* ZnSnO3 (R32), started as R32: DFT-PBEsol min. optical phonon freq. at Γ (imag. as negative) 99.52 cm-1
* Fe3Si (Fm-3m): DFT-PBE min. optical phonon freq. at Γ (imag. as negative) 254.3 cm-1
* Al1 Ge2 V1 (R3m): PET-MAD-S 1.6 (machine-learned potential) min. optical phonon freq. at Γ (imag. as negative) 58.55 cm-1
* O9 Se1 W2 (P4/mmm): PET-MAD-S 1.6 (machine-learned potential) min. optical phonon freq. at Γ (imag. as negative) -263.5 cm-1